Simulation summary

1. FeCo2Ga4 [I4/mmm], +1.2% biaxial strain in the (001) plane: DFT-r2SCAN (remark: doubtful) magnetic moment 0.03 μB/atom
2. IrNi3Cu4 [Cmm2]: DFT-r2SCAN magnetic moment 0.28 μB/atom